formula  system  theory  remark  result
β-Ga2O3 (C2/m) with Ce on 4.17% of the Ga sites (1.6×10²¹ cm⁻³)  periodic array of neutral dopants, site beside 6 O, at the undoped r2SCAN lattice, site symmetry m, no spin-orbit coupling  TASK on r2SCAN geometries  not checked against measurements; dopant states pin the Fermi level, so the carrier count is an estimate  band velocity relative to the undoped band's (corrected for the array's band folding, conduction band, at the level that 0.5 electrons per dopant would reach) 0.99; spectral weight kept by the unfolded band (conduction band, at the level that 0.5 electrons per dopant would reach) 89 %; share of the band on Ce (conduction band, at the level that 0.5 electrons per dopant would reach) 2.7 %; share of the band on the replaced atom before doping (conduction band, at the level that 0.5 electrons per dopant would reach) 2.2 %
Al-doped In2O3 (Ia-3, 6.25% of In sites substituted, 1.9×10²¹ cm⁻³)  periodic supercell, dopant charge state q = 0, site next to 6 O, undoped r2SCAN cell parameters, site point group -3, SOC not included  HSE06 on r2SCAN geometries  not checked against measurements; another form is close in energy, and other methods may prefer it  conduction band velocity renormalization v/v_undoped at the nominal Fermi level for one electron per dopant (corrected for Brillouin-zone folding) 0.97; spectral weight retained by the unfolded CB at the energy that one electron per dopant would fill it to 97 %; Al-derived fraction of the conduction band (CB) at the nominal Fermi level for one electron per impurity 0.9 %; fraction of the conduction band on the replaced host atom prior to doping, at the filling level for one electron per dopant 3.4 %
hexagonal ZnO (P63mc) with Nb substituting for 6.25% of the Zn atoms (2.6×10²¹ cm⁻³)  periodically repeated neutral dopants, lattice constants fixed at the undoped r2SCAN values, no SOC  TASK on r2SCAN geometries  not checked against measurements  doped-to-undoped band velocity ratio at the Fermi surface, corrected for supercell band folding 0.96; spectral weight of the unfolded band at the Fermi surface 91 %; Nb contribution to the band at the Fermi level 4.6 %; replaced-atom character of the undoped band at the Fermi surface 2.7 %
Ti-substituted SnO2 (P42/mnm, 3.12% of the Sn sublattice, dopant concentration 8.6×10²⁰ cm⁻³)  periodically repeated neutral dopants, lattice constants fixed at the undoped r2SCAN values, no SOC  LAK on r2SCAN geometries  not checked against measurements  conduction band velocity renormalization v/v_undoped at the nominal Fermi level for one electron per dopant (corrected for Brillouin-zone folding) 0.97; spectral weight retained by the unfolded CB at the energy that one electron per dopant would fill it to 91 %; Ti-derived fraction of the conduction band (CB) at the nominal Fermi level for one electron per impurity 3.9 %; fraction of the conduction band on the replaced host atom prior to doping, at the filling level for one electron per dopant 1.8 %
germanium (space group Fd-3m) substitutionally doped with phosphorus to 8.1×10²⁰ atoms/cm³ (1.85 atomic percent)  neutral dopants in a periodic supercell, undoped r2SCAN lattice parameters, without SOC, CBM taken at L  TASK on r2SCAN geometries  not checked against measurements; the band is ill-defined at some k-points  doped-to-undoped band velocity ratio at the Fermi surface, corrected for supercell band folding 0.96; spectral weight of the unfolded band at the Fermi surface 84 %; P contribution to the band at the Fermi level 8.2 %; replaced-atom character of the undoped band at the Fermi surface 1.9 %
3C-SiC (F-43m) with Sb on 3.7% of the Si sites (1.8×10²¹ cm⁻³)  periodic array of neutral dopants, at the undoped r2SCAN lattice, no spin-orbit coupling  DFT (r2SCAN)  not checked against measurements  doped-to-undoped band velocity ratio at the Fermi surface, corrected for supercell band folding 0.99; spectral weight of the unfolded band at the Fermi surface 99 %; Sb contribution to the band at the Fermi level 9.1 %; replaced-atom character of the undoped band at the Fermi surface 2.6 %
4H-SiC (P63mc) with As on 2.08% of the Si sites (1.0×10²¹ cm⁻³)  periodic array of neutral dopants, site beside 4 C (quasi-cubic), at the undoped r2SCAN lattice, site symmetry 3m, no spin-orbit coupling  TASK on r2SCAN geometries  not checked against measurements; another form is close in energy, and other methods may prefer it  doped-to-undoped band velocity ratio at the Fermi surface, corrected for supercell band folding 0.92; spectral weight of the unfolded band at the Fermi surface 94 %; As contribution to the band at the Fermi level 7.0 %; replaced-atom character of the undoped band at the Fermi surface 1.2 %
hexagonal GaN (P63mc) with Ge substituting for 6.25% of the Ga atoms (2.7×10²¹ cm⁻³)  periodically repeated neutral dopants, lattice constants fixed at the undoped r2SCAN values, no SOC  LAK on r2SCAN geometries  not checked against measurements  doped-to-undoped band velocity ratio at the Fermi surface, corrected for supercell band folding 1; spectral weight of the unfolded band at the Fermi surface 90 %; Ge contribution to the band at the Fermi level 8.9 %; replaced-atom character of the undoped band at the Fermi surface 2.3 %
4H-SiC:As (P63mc, [As] = 1.0×10²¹ cm⁻³, 2.08% of C sites)  periodic neutral impurity centers of 3m symmetry, hexagonal site with a first shell of 4 Si, pristine r2SCAN lattice vectors, non-SOC calculation  TASK on r2SCAN geometries  not checked against measurements; another form is close in energy, and other methods may prefer it  doped-to-undoped band velocity ratio at the Fermi surface, corrected for supercell band folding 0.98; spectral weight of the unfolded band at the Fermi surface 95 %; As contribution to the band at the Fermi level 2.3 %; replaced-atom character of the undoped band at the Fermi surface 0.4 %
SiGe (F-43m) with Pb on 3.12% of the Si sites (7.3×10²⁰ cm⁻³)  ordered alloy, periodic array of neutral dopants, at the undoped r2SCAN lattice, no spin-orbit coupling  TASK on r2SCAN geometries  not checked against measurements  conduction band velocity renormalization v/v_undoped at the nominal Fermi level for one electron per dopant (corrected for Brillouin-zone folding) 1; spectral weight retained by the unfolded CB at the energy that one electron per dopant would fill it to 90 %; Pb-derived fraction of the conduction band (CB) at the nominal Fermi level for one electron per impurity 2.3 %; fraction of the conduction band on the replaced host atom prior to doping, at the filling level for one electron per dopant 1.5 %
heavily carbon-doped SiGe (F-43m, 1.5×10²¹ dopant atoms/cm³ on 6.25% of the silicon sites)  ordered alloy, neutral dopants in a periodic supercell, undoped r2SCAN lattice parameters, without SOC  LAK on r2SCAN geometries  not checked against measurements  conduction band velocity renormalization v/v_undoped at the nominal Fermi level for one electron per dopant (corrected for Brillouin-zone folding) 0.90; spectral weight retained by the unfolded CB at the energy that one electron per dopant would fill it to 72 %; C-derived fraction of the conduction band (CB) at the nominal Fermi level for one electron per impurity 6.8 %; fraction of the conduction band on the replaced host atom prior to doping, at the filling level for one electron per dopant 3.0 %
heavily boron-doped SiGe (F-43m, 1.5×10²¹ dopant atoms/cm³ on 6.25% of the germanium sites)  ordered alloy, neutral dopants in a periodic supercell, undoped r2SCAN lattice parameters, without SOC  DFT (r2SCAN)  not checked against measurements  doped-to-undoped band velocity ratio at the Fermi surface, corrected for supercell band folding 0.98; spectral weight of the unfolded band at the Fermi surface 97 %; B contribution to the band at the Fermi level 2.6 %; replaced-atom character of the undoped band at the Fermi surface 3.7 %
zinc-blende SiC (3C, F-43m) containing 7.6×10²⁰ Ge atoms/cm³ in place of 1.56% of the Si atoms  periodically repeated neutral dopants, lattice constants fixed at the undoped r2SCAN values, no SOC  DFT (r2SCAN)  not checked against measurements  conduction band velocity renormalization v/v_undoped at the nominal Fermi level for one electron per dopant (corrected for Brillouin-zone folding) 1; spectral weight retained by the unfolded CB at the energy that one electron per dopant would fill it to 100 %; Ge-derived fraction of the conduction band (CB) at the nominal Fermi level for one electron per impurity 1.2 %; fraction of the conduction band on the replaced host atom prior to doping, at the filling level for one electron per dopant 1.1 %
4H-SiC (P63mc) with Al on 1.56% of the C sites (7.6×10²⁰ cm⁻³)  periodic array of neutral dopants, site beside 4 Si (hexagonal), at the undoped r2SCAN lattice, site symmetry 3m, no spin-orbit coupling  HSE06 on r2SCAN geometries  not checked against measurements; another form is close in energy, and other methods may prefer it  band velocity relative to the undoped band's (corrected for the array's band folding, valence band, at the level that one hole per dopant would reach) 0.92; retained spectral weight of the unfolded valence band at the energy corresponding to one hole per dopant 81 %; share of the band on Al (valence band, at the level that one hole per dopant would reach) 0.3 %; share of the band on the replaced atom before doping (valence band, at the level that one hole per dopant would reach) 1.2 %
Bi-doped InAs (F-43m, 5.6×10²⁰ cm⁻³, 3.12% of As sites substituted)  neutral dopants in a periodic supercell, lattice constants fixed at the undoped r2SCAN+rVV10 values, without SOC  HSE06 on r2SCAN geometries  not checked against measurements  conduction band velocity renormalization v/v_undoped at the nominal Fermi level for one electron per dopant (corrected for Brillouin-zone folding) 1.01; spectral weight retained by the unfolded CB at the energy that one electron per dopant would fill it to 97 %; Bi-derived fraction of the conduction band (CB) at the nominal Fermi level for one electron per impurity 1.2 %; fraction of the conduction band on the replaced host atom prior to doping, at the filling level for one electron per dopant 1.2 %
Sb-doped SiGe (F-43m, 2.2×10²⁰ cm⁻³, 0.926% of Ge sites substituted)  ordered alloy, neutral dopants in a periodic supercell, undoped r2SCAN lattice parameters, without SOC  DFT (r2SCAN)  not checked against measurements  doped-to-undoped band velocity ratio at the Fermi surface, corrected for supercell band folding 0.97; spectral weight of the unfolded band at the Fermi surface 98 %; Sb contribution to the band at the Fermi level 2.7 %; replaced-atom character of the undoped band at the Fermi surface 0.5 %